First-principles data

| formula | symmetry | system | functional | remark | formation energy [eV per atom] | measured |
|---|---|---|---|---|---|---|
| Pb3 Si2 Sn5 | #44 | - | PET-MAD-S 1.6 (machine-learned potential) | - | 0.19 | - |
| Ge2 Ni1 Pd2 Zr1 | #115 | - | RPA@r²SCAN | - | -0.30 | - |
| C5 Ge1 Si10 | #156 | - | LAK | doubtful: it includes the strain energy of another functional's geometry | 0.65 | - |
| Bi1 Pb1 Pd6 | #123 | - | PET-MAD-S 1.6 (machine-learned potential) | - | -0.29 | - |
| Al2 La1 O6 Y1 | #51 | Pmma ordered phase, 67% dissimilar pairs | MACE-MPA-0 (machine-learned potential) | - | -3.44 | - |
| ordered Mo$_{0.25}$W$_{0.75}$Te$_{2}$ | #8 | - | r²SCAN+D3(BJ) | - | -0.16 | - |
| C2 Mo2 V1 | #166 | - | SevenNet-l3i5 (machine-learned potential) | - | -0.31 | - |
| K2 O4 U1 | #139 | - | DFT (r2SCAN) | - | -2.85 | formation enthalpy -1920.7 kJ/mol (298.15 K, solution calorimetry) |
| Au8 Cd3 | #12 | - | r²SCAN+SOC | doubtful: it includes the strain energy of another functional's geometry | -0.15 | - |
| La1 Pd1 | #62 | - | rVV10 | - | -0.83 | La1 Pd1 (Cmcm): formation enthalpy -150 kJ/mol, or -0.79 eV/atom (298 K, high temperature calorimetry) |
| Cu3 Ni3 Sn2 | #47 | - | TM | doubtful: it includes the strain energy of another functional's geometry | -0.16 | - |
| Fe1 Re1 | #51 | - | mBEEF | doubtful: it includes the strain energy of another functional's geometry | 0.15 | - |
| Co1 Sc1 Si2 Ti1 | #12 | - | DFT (LDA) | doubtful: it includes the strain energy of another functional's geometry | -0.87 | - |
| Al3Se3S | R-3m | - | hybrid DFT (HSE06) | - | -0.84 | - |
| Li1 O8 Ta3 | #14 | - | optB88-vdW | doubtful: it includes the strain energy of another functional's geometry | -3.09 | - |
| F6 Ni1 Rh1 | #149 | - | r²SCAN-L | doubtful: it includes the strain energy of another functional's geometry | -1.79 | - |